DFT results

- CuAl5S8 thiospinel: r²SCAN 11 component of the elastic stiffness tensor in Voigt notation 138 GPa, 12 component of the elastic stiffness tensor in Voigt notation 78.1 GPa, 44 component of the elastic stiffness tensor in Voigt notation 72.1 GPa
- SrPdIn2 (space group Cmcm): r²SCAN (remark: without LO-TO splitting) highest Γ-point phonon frequency 153 1/cm